Calculated properties

Al2 Hf2 N5 Nb1 (R3̄m, #166) / PET-OMat-S (machine-learned potential) / shear modulus (VRH average) 122.7 GPa / Young's modulus (Voigt–Reuss–Hill average) 314.7 GPa / C11 367.8 GPa / C12 161.3 GPa / C13 170.5 GPa / C33 442.1 GPa
As4 B2 Ga1 In1 (Cm, #8) / r2SCANh / photon energy at which the absorption coefficient reaches 10 μm⁻¹ 2.683 eV / reflectance R at λ = 589 nm 32.50 % / index of refraction at 589 nm 3.640 / k at 589 nm 0.196 / index of refraction at 193 nm 2.018 / k at 193 nm 3.083